Simulation summary

| formula | space group | case | method | surface energy σ [J m⁻²] |
|---|---|---|---|---|
| TmNiSn | Pnma | (1 0 0) slab, treated as non-magnetic | r²SCAN+rVV10 | 1.66 |